{"formula": "Cu3Au-type MgPt3", "case": "neutral Pt_Mg center, supercell size: 32 atoms", "xc": "r²SCAN", "mean radial displacement of the defect's first coordination shell (positive outward) [angstrom]": -0.006, "largest atomic shift in the host crystal [angstrom]": 0.008}
{"formula": "MgPb7Se8", "sg": "P-1", "case": "neutral Se vacancy (site 2 of 4), 32-atom cell", "xc": "r²SCAN", "mean radial displacement of the defect's first coordination shell (positive outward) [angstrom]": -0.120, "largest atomic shift in the host crystal [angstrom]": 0.356}
{"formula": "Ca2PtSi", "sg": "R3m", "case": "neutral Ca vacancy (site 1 of 2), 28-atom cell", "xc": "r²SCAN", "mean radial displacement of the defect's first coordination shell (positive outward) [angstrom]": -0.017, "largest atomic shift in the host crystal [angstrom]": 0.088}
{"formula": "V5Al2C3", "sg": "R-3m", "case": "neutral C vacancy (site 1 of 2), 40-atom cell", "xc": "r²SCAN", "mean radial displacement of the defect's first coordination shell (positive outward) [angstrom]": -0.004, "largest atomic shift in the host crystal [angstrom]": 0.019}
{"formula": "Ga3 In5 Te8", "sg": "I4/mmm", "case": "neutral In_Te center (next to 1 Ga and 5 In), supercell size: 32 atoms", "xc": "r²SCAN", "mean radial displacement of the defect's first coordination shell (positive outward) [angstrom]": -0.077, "largest atomic shift in the host crystal [angstrom]": 0.106}
{"formula": "Sb3 Zn1 Zr5", "sg": "P6_3/mcm", "case": "neutral Zr_Zn center, supercell size: 36 atoms", "xc": "r²SCAN", "mean radial displacement of the defect's first coordination shell (positive outward) [angstrom]": 0.113, "largest atomic shift in the host crystal [angstrom]": 0.162}
{"formula": "Ga1 In2 N6 Sc3", "sg": "Amm2", "case": "neutral V_N center (site 6 of 6), supercell size: 24 atoms", "xc": "PBEsol", "mean radial displacement of the defect's first coordination shell (positive outward) [angstrom]": 0.027, "largest atomic shift in the host crystal [angstrom]": 0.177}
{"formula": "HfFe4Al", "sg": "F-43m", "case": "neutral Fe vacancy, 24-atom cell", "xc": "PBEsol", "mean radial displacement of the defect's first coordination shell (positive outward) [angstrom]": -0.025, "largest atomic shift in the host crystal [angstrom]": 0.036}
{"formula": "VMnGa", "sg": "I4mm", "case": "neutral V-on-Ga antisite, 27-atom cell", "xc": "r²SCAN", "mean radial displacement of the defect's first coordination shell (positive outward) [angstrom]": -0.032, "largest atomic shift in the host crystal [angstrom]": 0.166}
{"formula": "B2 Ir2 Sr1", "sg": "Fddd", "case": "neutral V_Ir center, supercell size: 30 atoms", "xc": "r²SCAN", "mean radial displacement of the defect's first coordination shell (positive outward) [angstrom]": 0.165, "largest atomic shift in the host crystal [angstrom]": 0.372}
{"formula": "Al1 As2 In5 P4", "sg": "Pm", "case": "neutral As_P center (site 3 of 4), supercell size: 24 atoms", "xc": "r²SCAN", "mean radial displacement of the defect's first coordination shell (positive outward) [angstrom]": 0.058, "largest atomic shift in the host crystal [angstrom]": 0.068}
{"formula": "Al1 Ru2 Ta3", "sg": "P4/mmm", "case": "neutral V_Ru center, supercell size: 24 atoms", "xc": "r²SCAN", "mean radial displacement of the defect's first coordination shell (positive outward) [angstrom]": -0.021, "largest atomic shift in the host crystal [angstrom]": 0.109}
{"formula": "La2 Ni9 Si1", "sg": "Cmmm", "case": "neutral V_Ni center (site 2 of 4), supercell size: 36 atoms", "xc": "r²SCAN", "mean radial displacement of the defect's first coordination shell (positive outward) [angstrom]": 0.058, "largest atomic shift in the host crystal [angstrom]": 0.099}
{"formula": "Hf1 O4 Sn1", "sg": "I-4m2", "case": "neutral V_Hf center, supercell size: 30 atoms", "xc": "r²SCAN", "mean radial displacement of the defect's first coordination shell (positive outward) [angstrom]": 0.273, "largest atomic shift in the host crystal [angstrom]": 0.673}
{"formula": "Pd7ZnAs2Te2", "sg": "I4/mmm", "case": "neutral Pd vacancy (6-fold site), 24-atom cell", "xc": "r²SCAN", "mean radial displacement of the defect's first coordination shell (positive outward) [angstrom]": -0.100, "largest atomic shift in the host crystal [angstrom]": 0.516}
{"formula": "Al1 Ga1 P2", "sg": "P2_1/m", "case": "neutral P_Ga center, supercell size: 32 atoms", "xc": "r²SCAN", "mean radial displacement of the defect's first coordination shell (positive outward) [angstrom]": 0.051, "largest atomic shift in the host crystal [angstrom]": 0.403}